Ru7Ga3 [No. 12] by r2SCAN meta-GGA (remark: doubtful: two programs disagree under PBEsol) -> mean distance to the nearest neighbour 2.547 Å
GaAlO3 [R3m] by MACE-MPA-0 (machine-learned potential) -> volume 9.8 Å³ per atom
FeSn4 [P4/mcc], +1.5% biaxial strain in the (001) plane, other dimensions held by r2SCAN meta-GGA (remark: doubtful) -> density of states within about 0.2 eV of the Fermi level 0.453 states/eV per atom, energy relative to the unstrained cell 6.454 meV/atom, mean in-plane stress, positive in tension 2.919 GPa
SiSe2 [No. 194] by DFT-LDA (remark: doubtful) -> density of states within about 0.2 eV of the Fermi level 0.438 states/eV per atom
C3H5NS2 [No. 2] by HSE06+D3 -> longest distance from S to its first shell of neighbours 1.806 Å
Nb4Se3S5 [Cm], Cm order with 58% unlike pairs by HISS -> theoretical band gap 0.00 eV
Ti4VIn3 [I4/mmm], +3% uniaxial strain along [100] by PET-OMAD-S (machine-learned potential) -> volume 17.6 Å³ per atom
CrCoF6 [No. 148] by HSE06 hybrid DFT -> net magnetic moment 0.12 μB per atom